Q: What does BLYP give for Sr2IrGe (strontium iridium germanide) (Amm2)?
A: The density of states within about 0.2 eV of the Fermi level is 0.550 states/eV per atom and the mean Fermi velocity is 4.105 10⁵ m/s.

Q: What does hybrid DFT (HSE06) give for the (110) surface of Nb4RhPt3 intermetallic (P4/mmm) (5.9 Å film)?
A: The theoretical band gap is 0.00 eV.

Q: What does DFT (r2SCAN) give for a Re dopant on a Mg site in α-magnesium sesquicarbide (12.5% Re)?
A: The net spin moment of the cell is 0.937 μB and the largest spin moment on one atom is 0.338 μB.

Task: estimate the MVS result for a free-standing 2D crystal of HfVS2Se2 (C2/m) (1 layer).
Answer: density of states within about 0.2 eV of the Fermi level 0.429 states/eV per atom, spin polarisation near the Fermi level 88.50 % and largest spin moment on one atom 1.304 μB

Task: estimate the DFT (r2SCAN) result for a (010) film of Ca2AlSi (about 11 Å thick (on the ordered crystal's own axes), with Sr for the outermost Ca).
Answer: theoretical band gap 0.00 eV

Task: estimate the DFT (r2SCAN) result for the (101) surface of HfPdZn4 intermetallic (P4/mmm) (11.5 Å film).
Answer: mean distance to the nearest neighbour 2.630 Å, distance between the film's outermost nuclei 10.46 Å and shortest distance between two atoms 2.541 Å

Q: What does PBEsol+DMFT give for Mo2Co3Pt4 intermetallic (C2/m)?
A: The largest lasting moment of a d shell in the paramagnet is 0.826 μB, the largest instantaneous moment of a d shell is 1.788 μB and the mass enhancement of the quasiparticles is 1.776.

Q: What does hybrid DFT (HSE06) give for a Se dopant on a Te site (next to 3 Ag and 3 Sb) in Ag4GeSb3Te8 (R-3m) (1 in 16)?
A: The substitution energy is -0.15 eV.